Calculated properties

crystal & space group & method & result \\
\hline
MnMoTeO6 & P21212 & r²SCAN & crystal density 5.09 g cm⁻³; signed distance to the hull of all other phases (positive above) 21 meV per atom; cohesive energy 4.90 eV per atom \\
Al₂NbVTe₆ & C2/m, #12 & r2SCAN+rVV10 & crystal density 5.58 g cm⁻³; signed distance to the hull of all other phases (positive above) 99 meV per atom; cohesive energy 3.88 eV per atom; electronic density of states at the Fermi level N(E_F) 0.16 per eV per atom \\